Calculated properties

According to r²SCAN+rVV10 shifted to the HSE06 gap, monoclinic Br₂ClLu in C2/m has a refractive index n for 589 nm light polarised at 40° to the c axis of 1.85, a b-axis refractive index at 589 nm of 1.87 and a 589 nm refractive index along an indicatrix axis inclined at 20° to a of 1.90. At the r²SCAN shifted to the HSE06 gap level, RaHf(BO3)2 in R-3c shows a refractive index n (λ → ∞) of 1.77, a high-frequency dielectric constant ε_∞ of 3.14, a real part of the complex refractive index at 589 nm of 1.79, a birefringence in the long-wavelength limit of 0.077, a birefringence at a wavelength of 589 nm of 0.081 and a reciprocal dispersive power of 57. According to r2SCAN, ZrFeB4 in Cmmm has a volume dependence of the magnetic moment, ∂ln m/∂ln V of 6.76 and a K of 216 GPa. According to r2SCAN, ScZr3Fe in Pnma has a Sc 3d contribution to N(E_F) in states per eV per Sc atom of 0.83, a Zr 4d contribution to N(E_F) in states per eV per Zr atom of 0.84 and a Fe 3d contribution to N(E_F) in states per eV per Fe atom of 0.34.